Calculated properties

r2SCAN meta-GGA gives Be₂Th₃Ge₂C (space group R3̄m) a modulus of rigidity of 87.8 GPa and a tensile modulus of 212 GPa.
r2SCAN meta-GGA gives Ir₂LaAs₂ (space group P4/nmm) a modulus of rigidity of 66 GPa and a tensile modulus of 175 GPa.
DFT (PBE) predicts that Ag₉Mg₃Gd₄ (space group Pm3̄m) has a modulus of rigidity of 12 GPa and a tensile modulus of 33 GPa.
r2SCAN meta-GGA gives YSiF (space group Cmcm) a modulus of rigidity of 61 GPa and a tensile modulus of 153 GPa.
DFT (PBE) gives Mn₃Re (space group Pm3̄n) (without spin polarization) a modulus of rigidity of 58 GPa and a tensile modulus of 164 GPa.
r2SCAN meta-GGA gives Hf₄B₂O (space group P3̄m1) a modulus of rigidity of 78.7 GPa and a tensile modulus of 207 GPa.
r2SCAN meta-GGA predicts that TlNi2SbTe2 (space group P63/mmc) has a modulus of rigidity of 28 GPa and a tensile modulus of 72 GPa.
r2SCAN+rVV10 predicts that Pd2HgSb2 (space group P21/m) has a modulus of rigidity of 20 GPa and a tensile modulus of 54 GPa.
r2SCAN+rVV10 predicts that Cu₄La₂O₇ (space group C2/m) has a modulus of rigidity of 37.9 GPa and a tensile modulus of 94.7 GPa.
r2SCAN meta-GGA predicts that lanthanum oxybromide (space group P4/nmm) has a modulus of rigidity of 28 GPa and a tensile modulus of 68 GPa.
r2SCAN+U predicts that Al₃Co₅O₁₂ (space group Pc) has a modulus of rigidity of 169 GPa and a tensile modulus of 418 GPa.
r2SCAN meta-GGA gives Zn₂Pt₂K (space group I4/mmm) a modulus of rigidity of 27 GPa and a tensile modulus of 72 GPa.
r2SCAN meta-GGA predicts that ScCuC (space group Pnma) has a modulus of rigidity of 104 GPa and a tensile modulus of 259 GPa.
r2SCAN meta-GGA predicts that Au₂ThGe₂ (space group C2/m) has a modulus of rigidity of 36.5 GPa and a tensile modulus of 98 GPa.
DFT (PBE) gives MnNiF₆ (space group Fm3̄m) a modulus of rigidity of 43 GPa and a tensile modulus of 111 GPa.
r2SCAN meta-GGA predicts that Ta₂SrAg₂O₇ (space group C2/m) has a modulus of rigidity of 57.5 GPa and a tensile modulus of 151 GPa.